crystal; case; theory; result
gaseous Bi(OtBu)3; -; PBE0-D3(BJ); "min. d(Bi-O) (central atom–ligand) 2.039 Å; longest Bi–O distance from central atom to ligand 2.075 Å; IAO partial charge of the central Bi atom 1.43 e; Bader charge of the central Bi atom 1.80 e"
gaseous [Bi(OiPr)3]2; -; PBE0-D3(BJ); "min. d(Bi-O) (central atom–ligand) 2.053 Å; longest Bi–O distance from central atom to ligand 2.625 Å; IAO partial charge of the central Bi atom 1.48 e; Bader charge of the central Bi atom 1.87 e; d(M···M), M = central atom 3.924 Å"
gaseous Bi(OH)3⁺; doublet, cation of: trihydroxobismuth; ωB97X-D3(BJ); "minimum center–ligand bond length r(Bi–O) 1.977 Å; longest Bi(center)–O(ligand) distance 2.149 Å; min ∠O-Bi-O 61 deg; largest O–Bi–O bond angle 100 deg"